First-principles data

fluorinated (-111) surface of monoclinic HfO2 with 18.3 F atoms per nm², N atom (bonded to 3 C, and to Hf of the surface) of intact adsorbed NMe3, θ = 0.76 nm⁻² by r2SCAN+rVV10 (remark: the surface is metastable, as it has a lower form; a bond of the surface opens) -> N–C bond length 1.49 angstrom, interatomic distance of the N-Hf bond (adsorbate to substrate) 2.44 angstrom, height above the topmost non-hydrogen atom of the adsorbate-free surface 0.6 angstrom
pristine surface of amorphous InGaZnO4, N atom (in C2H6N; bonded to 2 C, and to Ga of the surface) of the adsorbed product of the step Hf(NMe2)3* → Hf(NMe2)2* + NMe2* (earlier: Hf(NMe2)4 dissociates at its bond to NMe2), θ = 0.86 nm⁻² by r2SCAN+rVV10 (remark: one small patch, and a learned potential made the glass; the product may have lower forms) -> N–C bond length 1.45 angstrom, interatomic distance of the N-Ga bond (adsorbate to substrate) 1.85 angstrom, height above the topmost non-hydrogen atom of the adsorbate-free surface 0.7 angstrom
pristine AlN(10-10), N atom (in C6H16NSi; bonded to 2 C and Si, and to Al of the surface) of reacted SiH3(NiPr2) (split into C6H16NSi (on Al and N) and H (on Al)), θ = 1.08 nm⁻² by r2SCAN+rVV10 (remark: other products may be lower) -> N–C bond length 1.54 angstrom, N–Si bond length 1.87 angstrom, interatomic distance of the N-Al bond (adsorbate to substrate) 2.09 angstrom, height above the topmost non-hydrogen atom of the adsorbate-free surface 1.9 angstrom
4H-carborundum in P6_3mc, no. 186, As-N pair (As_Si–N_i), 4H host, C1-symmetric defect of net charge +1 by HSE06 at r2SCAN's lattice -> nitrogen–carbon bond distance in the defect center 1.349 angstrom